Calculated properties

According to revPBE, NiFe (C2/m) has an electronic DOS in a window of about ±0.2 eV centered on the Fermi energy of 0.931 states/eV per atom, an avg. Fermi velocity v_F of 2.763 10⁵ m/s, a spin polarization around the Fermi energy of -65.87 % and a maximum spin magnetic moment on a single atom of 2.633 μ_B. Experiment gives Fe0.5Ni0.5 (alloy, Fm-3m) an ordered moment of 2.6 μB (for Fe, neutron diffraction and magnetometry).

At the PBEsol level, the ordered Si0.5Ge0.25Sn0.25(11-20) surface (R3m) (8.2 Å film, hydrogen-capped) shows an electron affinity of 3.55 eV.

According to LDA, a sheet of SnSSe (P21/m) (1 layer) has an ionization potential (IP) of 6.37 eV.

At the PBE level, ordered In0.5Ga0.5Sb0.5As0.5 (P3m1) shows a mean atomic volume of 29.7 Å³ per atom.

At the HSE06 level, Pb4SnSe5 (I4/mmm) (remark: doubtful: the k-points may have missed a band edge, or a crossing of bands) shows a theoretical band gap E_g of 0.37 eV.

At the PBEsol level, a (10-10) film of Ta2WN3 (about 9 Å thick (on the ordered crystal's own axes), with As for the outermost N) shows an electronic DOS in a window of about ±0.2 eV centered on the Fermi energy of 0.423 states/eV per atom.

According to r²SCAN+D3(BJ)-ATM, Sc2GaAl3N6 (C2/m) has a direction-averaged optical dielectric constant of 6.828.

At the MACE-MPA-0 (machine-learned potential) level, the body-centered cubic potassium(111) surface (12.1 Å film) shows a γ_surf of 0.08 J/m². Experimentally, K (bcc, Im-3m) has a mean surface energy of 0.149 J/m².

At the SevenNet-0 (machine-learned potential) level, Pb substituting for Ga in InGaZnO4 (R3m) (1 in 4) shows a substitution energy of 3.62 eV.

At the HSE06@PBE level, the (100) surface of HfO2 (P42/nmc) (3.6 Å film) shows a theoretical band gap E_g of 5.56 eV. When HfO2 (phase not stated) is measured, the band gap is 6.0 eV (gate dielectric).

According to PBEsol, the (11-20) surface of GaAl2As3 (P3m1) (10.0 Å film) has a mean distance to the closest neighbouring atom of 2.438 angstrom, a film thickness t from the outermost nuclear positions of 8.482 angstrom and a shortest interatomic distance of 2.418 angstrom.

According to r²SCAN+D3(BJ), ordered Al0.5In0.25Ga0.25Te0.375Se0.625 (Pm) (remark: doubtful) has a length of lattice vector c of 16.90 angstrom.

According to r²SCAN, a sheet of WSeTe (remark: doubtful) has an electron affinity of 4.08 eV.

At the PBE level, the RuCoSi4(110) surface (C2/m) (3.6 Å film) shows a vacuum work function of 4.65 eV.

At the MACE-MPA-0 (machine-learned potential) level, Ge2InSbTe5 (Cm) shows a mean atomic volume of 32.6 Å³ per atom.

According to MACE-MPA-0+D3(BJ) (machine-learned potential), YScIn2N4 (C2/m) (remark: without LO-TO splitting) has a maximum zone-center phonon frequency (no LO-TO splitting) of 514 cm-1.

At the r²SCAN level, a neutral W vacancy (site 1 of 3) in W3MoTe8 (Pmm2) (24-atom cell, from the pure elements) (remark: doubtful: it includes the strain energy of another functional's geometry) shows an energy of formation of 2.79 eV.

According to r²SCAN, Y2PBr3 (P4/mmm) (remark: doubtful) has an electronic DOS in a window of about ±0.4 eV centered on the Fermi energy of 0.217 states/eV per atom.

According to PET-OMat-S (machine-learned potential), the ordered PbS0.5Se0.5(100) surface (P4/nmm) (6.4 Å film) has a γ_surf of 0.42 J/m².

At the PBEsol level, a neutral C vacancy in Sr2Y2CP2 (P-6m2) (28-atom cell) shows a mean outward displacement of first-shell atoms from the defect site of 0.144 angstrom and a maximum host-atom displacement of 0.144 angstrom.

According to PBE, ordered Mg0.2Cd0.8S0.8Te0.2 (I-4m2) (remark: doubtful) has a hole effective mass (harmonic mean over directions) of 0.580 mₑ.

At the HSEsol level, chalcopyrite copper indium diselenide (I-42d) shows a theoretical band gap E_g of 0.67 eV. Experimentally, CuInSe2 (I-42d) has a band gap of 1.04 eV (298 K).

According to PBE, Au4Br3Cl (Imm2) has a heat of formation of -0.21 eV atom⁻¹.

According to PBEsol, a film with its surfaces parallel to the (100) planes of CoPd (about 8 Å thick ({110} on the underlying cubic axes), with Cu for the outermost Pd) has a vacuum work function of 4.52 eV.

According to WC, a film with its surfaces parallel to the (10-10) planes of NbN (niobium nitride) (about 10 Å thick) has a theoretical band gap E_g of 0.00 eV.

At the HSE06@PBE level, the antifluorite magnesium germanide(111) surface (14.8 Å film) shows a theoretical band gap E_g of 0.86 eV. Experiment gives bulk Mg2Ge (antifluorite, Fm-3m) a band gap of 0.54 eV (298 K, indirect).

At the MS2 level, the GeSi2(100) surface (C2/m) (17.5 Å film, hydrogen-capped) shows an ionization potential (IP) of 4.87 eV.

At the LDA level, α-MgCl2 (R-3m) shows a theoretical minimum direct band gap of 5.233 eV. Experiment gives it a band gap of 9.2 eV.

According to PBE, the B1 hafnium nitride(110) surface (9.6 Å film) has a vacuum work function of 3.70 eV. Experimentally, HfN (Fm-3m) has a work function of 3.7 eV.

At the PET-OMat-S+D3(BJ) (machine-learned potential) level, ordered CsGeICl0.5Br1.5 (P1) shows a heat of formation of -1.33 eV atom⁻¹.

At the PBE level, Lu3ScAu4Sn4 (P-43m) shows a ρ of 10.47 g/cm^3, a mean distance to the closest neighbouring atom of 2.854 angstrom, an a-axis lattice constant of 6.624 angstrom, an average distance from Sc to its 4 nearest neighbors of 2.824 angstrom and an average distance from Lu to its 4 nearest neighbors of 2.883 angstrom.

According to PET-OMAD-S (machine-learned potential), LiAg (R-3m) has a heat of formation of -0.14 eV atom⁻¹.